Computed values

| compound | symmetry | case | functional | remark | result |
|---|---|---|---|---|---|
| cubic iridium (Ir) | Fm$\bar{3}$m, No. 225 | freestanding 3.11 nm (111) film, 14 monolayers, 300 K, transport along [1$\bar{2}$1] | RPBE on rescaled r²SCAN geometries | not checked against measurements | Sharvin conductance per unit width with E$_F$ shifted by -0.2 eV 67.8 G₀/nm; Sharvin conductance per unit width with E$_F$ shifted by -0.1 eV 67.9 G₀/nm; Sharvin conductance per unit width with E$_F$ shifted by +0.1 eV 67.1 G₀/nm; Sharvin conductance per unit width with E$_F$ shifted by +0.2 eV 65.1 G₀/nm |
| amorphous Al2O3 with 7.2 OH per nm² | - | C atom (bonded to 2 H, C and Si) of intact adsorbed Si(nPr)Cl3, coverage 0.90 per nm² | r²SCAN ΔSCF on r²SCAN+rVV10 geometries | not checked against measurements; one small patch, and a learned potential made the glass; the surface is metastable, as it has a lower form; at best metastable, as a reacted form is lower; a bond of the surface opens | core-level C 1s binding-energy shift (relative to C bonded to 2 H, C and Si in gaseous Si(nPr)Cl3) -1.33 eV; initial-state part of the C 1s shift (relative to C bonded to 2 H, C and Si in gaseous Si(nPr)Cl3) -0.51 eV; final-state (screening) part of the C 1s shift (relative to C bonded to 2 H, C and Si in gaseous Si(nPr)Cl3) -0.82 eV |
| heavily phosphorus-doped Si$_3$Ge (P-4m2, doping concentration 2.5 × 10²⁰ cm⁻³, 2.08% of the Ge sublattice) | - | atomically ordered alloy, neutral dopants on a regular lattice, r2SCAN cell of the dopant-free crystal, SOC off | DFT (r2SCAN) | not checked against measurements | electron–dopant coupling strength (RMS matrix element × cell volume, Δk = 0.38 Å⁻¹, 0.18 eV from the CB edge) 54 eV Å³ |
| amorphous indium gallium zinc oxide with an atomic ratio of In:Ga:Zn = 5:1:3 | - | O atom (bonded to 2 In and 2 Zn; 3.68 Å from the defect) at an O vacancy (charge 0; the missing O was bonded to 1 Ga and 2 Zn; nearest metals Ga at 1.6 Å, Zn at 1.7 Å, Zn at 1.8 Å, In at 3.0 Å and Ga at 3.4 Å) | HSE06 on r²SCAN geometries | such values missed their lab check; a learned potential made the glass; the sign means little, as η is near 1 | electric quadrupole coupling constant C_Q of the O-17 nucleus -3.95 MHz |
| SrAu2Al2 | P4/nmm | - | DFT (r2SCAN) | - | cell length a 4.487 Å; c 10.550 Å |
| freestanding (0001)-oriented film of wurtzite AlN (P63mc, 6 cation layers thick) | - | 3 H⁺ on the negative surface balanced by as many OH⁻ on the positive surface, adsorbed in a 33 Å² (2×2) cell | one-shot HSE06 on r²SCAN+rVV10 orbitals and geometries | not checked against measurements | specific surface energy (mean of both faces, relative to the crystal and free H2O at 0 K) 0.0 J/m^2; excess energy over bulk wurtzite (space group P63mc) and isolated H$_2$O at 0 K -6.5 meV per cation |
| MoI$_3$ on Si-terminated tetragonal MoSi$_2$(112) | - | - | detailed balance with unit sticking on optB88-vdW//rev-vdW-DF2 | the same calculation in rev-vdW-DF2 missed its lab check on binding energies | log10 k$_{des}$ (s⁻¹) at 200 °C -37.7; log10 k$_{des}$ (s⁻¹) at 300 °C -27.9; log10 k$_{des}$ (s⁻¹) at 400 °C -21.1 |
| Mo (110), bare | - | reaction MoCl5 → MoCl4* + Cl* at a full inhibitor layer of pentanenitrile (bound by BuCN → C5H8N* + ½ H2; 2.6 per nm²), at a gas pressure of 10 Pa, in a 1.54 nm² simulation cell | transition-state theory on r²SCAN+rVV10 | not checked against measurements; other bonds change too; the product can fall back, so it assumes a further step that takes 1 s; with estimated vibrations | log10 of the net turnover frequency in s⁻¹ at 250 °C, neglecting competing reactions 4.1; log10 of the net turnover frequency in s⁻¹ at 400 °C, neglecting competing reactions 3.3; log10 of the net turnover frequency in s⁻¹ at 550 °C, neglecting competing reactions 0.2 |
| free-standing SnO$_2$(001) thin film (rutile, P42/mnm, 7 cation layers) | - | no adsorbates | one-shot HSE06 on r²SCAN+rVV10 orbitals and geometries | not checked against measurements; a one-shot gap may be too wide; the k-mesh can miss a band edge | average electron affinity (EA) of the top and bottom surfaces 5.29 eV; calculated E$_{gap}$ (counting any surface states) 2.3 eV |
| gas-phase reaction Al(NEtMe)3 + H2S → Al(NEtMe)2(SH) + HNEtMe | - | - | PBE0-D3(BJ) | not checked against measurements | enthalpy change of the reaction at 298 K -37.5 kJ mol⁻¹; entropy of reaction at 298 K and 1 bar 34 J/(mol K) |
| V_O defect in amorphous InGaZnO$_4$ with a low density of 5.24 g/cm³ | - | sample #2, 168 atoms | DD-PBE0 | a learned potential made the glass; not checked against measurements | long-range migration enthalpy E$_m$ from the ground-state site, q = +2 1.53 eV |
| amorphous SiO2 | - | one Cl2 molecule, at one cell's bottleneck, in a ring of 7 Si and 7 O atoms, centred 2.2 Å from the nearest atom of the undisturbed glass, closest contact Cl to O 2.79 Å | rev-vdW-DF2 on r²SCAN+rVV10 geometries | not checked against measurements; a learned potential made the glass | permeation barrier (highest point on the lowest-barrier path through the glass, relative to the free gas) 1.61 eV; E$_a$ for diffusion (highest transition state on the easiest route through the glass vs. the most stable site) 1.85 eV |
| O₂Si≡Si• centre near the SiO$_2$/Si(001) interface, model 2 | - | 0.9 Å into the amorphous SiO2 from interface 1, total charge 0, reaction: Si-H → bare Si + H in a nearby bond | hybrid DFT (HSE06) | one path at one site in one model; this method missed its lab check | ΔE = E$_{final}$ − E$_{initial}$ 2.65 eV |
| gaseous WO2Et2⁻ | - | doublet, anion of: diethyldioxotungsten | ωB97X-D3(BJ) | - | distance from central W to ligand O 1.749 Å; distance from central W to ligand C 2.175 Å; C-W-C bond angle 88 degrees; minimum C-W-O angle 110 degrees; max. bond angle C-W-O 111 degrees; O-W-O bond angle 122 degrees |
| single gas-phase pair of neutral Y and Pd atoms | - | pair energy minus the sum of the isolated-atom energies, lowest state found | scalar-relativistic Hartree-Fock | not checked against measurements | energy relative to the separated atoms at R = 0.3 Å 10674.4 eV; energy relative to the separated atoms at R = 0.35 Å 7281.0 eV; energy relative to the separated atoms at R = 0.4 Å 5147.2 eV; energy relative to the separated atoms at R = 0.45 Å 3615.2 eV; energy relative to the separated atoms at R = 0.5 Å 2615.0 eV; energy relative to the separated atoms at R = 0.6 Å 1483.0 eV |
| zinc blende ZnSe | F$\bar{4}$3m, No. 216 | C$_\text{Se}$ defect | r²SCAN with HSE06 band edges | the host's gap may be too narrow | (1−/2−) defect level above the top of the valence band 1.29 eV; (1−/2−) defect level below the bottom of the conduction band 1.13 eV |
| gas-phase ion-pair formation e⁻ + InBr3(py) → InBr3⁻ + pyridine⁺ + e⁻ | - | py: pyridine | r²SCAN-D4//ωB97X-D3(BJ) | not checked against measurements | 0 K thermochemical limit for the reaction 7.61 eV |
| clean InP(110) | - | reaction AsH3(g) → AsH2* + H* (dissociative adsorption; AsH2 goes to the In atom and H to the P atom) at two bonded surface atoms (bare In and bare P), 1.47 nm² cell | HSE06-D3(BJ)//r²SCAN+rVV10 | r2SCAN+rVV10 missed its lab check on barriers | activation energy E$_a$ measured from the adsorbed state 1.12 eV; transition state energy E$_{TS}$ referenced to the non-interacting reactants 0.32 eV; E$_a$,rev 1.51 eV |
| 4H-SiC | P63mc | C on Si's site next to interstitial C, 4H polytype, charge +1, Cs symmetry, local vibrational mode: the 7th highest of 7, mostly of atoms other than the defect's C and C, in a phonon gap | DFT (r2SCAN) | - | kinetic-energy fraction of the mode carried by the higher-contributing of 2 C atoms 1.48 Å from the defect's C 0.19; kinetic-energy fraction of the mode carried by the higher-contributing of 2 C atoms 1.52 Å from the defect's C 0.16; fraction of the mode's kinetic energy on a C atom 1.48 Å from the defect C (smaller fraction of 2 such atoms) 0.14; fraction of the mode's kinetic energy on a C atom 1.52 Å from the defect C (smaller fraction of 2 such atoms) 0.08; fractional contribution to the mode kinetic energy from a C atom in the neighbourhood of the defect 0.02 |
| a-Si:H (10% H, H$_{12}$Si$_{108}$ cell) | - | one HCl molecule | transition-state theory on r²SCAN+rVV10 | not checked against measurements; a learned potential made the glass; for the intact gas, which may also react with the glass; may be too low, as a cell with no path isn't counted; uncertain by an order of magnitude or more; a real film may be far more permeable | log10 of the permeation coefficient in mol/(m·s·Pa) (low-pressure limit, 25 °C, median of 2 cells) -56.7; log10 of the permeation coefficient in mol/(m·s·Pa) (low-pressure limit, 200 °C, median of 2 cells) -41.5; log10 of the permeation coefficient in mol/(m·s·Pa) (low-pressure limit, 400 °C, median of 2 cells) -33.8 |
| gas-phase reaction SnCl(NMe2)3 → Sn(NMe2)3 + Cl | - | - | ωB97M-V//PBE0-D3(BJ) | - | BDE_298 378.7 kJ mol⁻¹; Δ$_r$G (298 K, 1 bar) 338 kJ mol⁻¹; Δ$_r$G (500 K, 1 bar) 309 kJ mol⁻¹; Δ$_r$G (700 K, 1 bar) 279 kJ mol⁻¹ |
| [Ti(NO$_3$)(OH)(H$_2$O)$_4$]2+ in water | - | pentagonal bipyramidal, singlet, ligand bound by 2 O; ligand, in any protonation state: nitrate | ωB97M-V/SMD//B3LYP-D4 with 12 explicit outer waters | - | total IAO charge on the outer water molecules 0.74 e |
| gaseous HfHF2⁻ | - | singlet, anion of: difluorohydridohafnium | ωB97X-D3(BJ) | - | harmonic wave number ν̃ of vibration 1 of 6 in order of increasing energy 104 1/cm; harmonic wave number ν̃ of vibration 2 of 6 in order of increasing energy 174 1/cm; harmonic wave number ν̃ of vibration 3 of 6 in order of increasing energy 339 1/cm; harmonic wave number ν̃ of vibration 4 of 6 in order of increasing energy 570 1/cm; harmonic wave number ν̃ of vibration 5 of 6 in order of increasing energy 572 1/cm; harmonic wave number ν̃ of vibration 6 of 6 in order of increasing energy 1369 1/cm |
| the aqueous cleavage of the Si-N bond of Si(NH2)2F-NHSiH3 (a cluster model of silicon nitride) by water | - | no further explicit waters, etchant at 1 mol/L, associative path | ωB97M-V/SMD//B3LYP-D4 | this method missed its lab check | free energy of the pre-reaction complex with respect to the isolated reactants at 25 °C 10.2 kJ mol⁻¹; relative Gibbs energy of TS1 (Si-O bond forming and H transfer, 25 °C, separated reactants taken as zero) 87.3 kJ mol⁻¹; Gibbs free energy at 25 °C of adduct intermediate Int1 referenced to the infinitely separated reactants -31.0 kJ mol⁻¹; ΔG‡(TS2, H transfer) measured from the separated reactants at 25 °C 85.7 kJ mol⁻¹; G(INT2, adduct) − G(separated reactants) at 25 °C 33.7 kJ mol⁻¹; ΔG(TS3, Si–N cleavage) vs. separated reactants at 25 °C 38.8 kJ mol⁻¹ |